PET-OMAD-S (machine-learned potential) gives ordered Cd0.5Hg0.5WO4 (#3) a bulk modulus of 119 GPa.

r2SCAN gives Cs2CdPbBr6 (P4/mmm) a lattice parameter along the a axis of 5.800 Å, a c-axis lattice parameter of 11.34 Å, a crystallographic density Dx of 4.635 g/cc, an average nearest-neighbour interatomic distance of 3.039 Å, a minimum distance from Cd to its nearest neighbors of 2.674 Å and a longest center-to-vertex distance in the Cd coordination polyhedron of 2.900 Å.

PBE gives ordered Mg0.375Cd0.375Zn0.25O (#25) (-3% biaxial strain parallel to (001)) an electron band mass of 0.20 m₀.

MACE-MPA-0 (machine-learned potential) gives BaSrHfTiO6 (P42/mmc) a lowest Γ-point phonon frequency excluding acoustic modes (imaginary reported as negative) of -276.5 1/cm.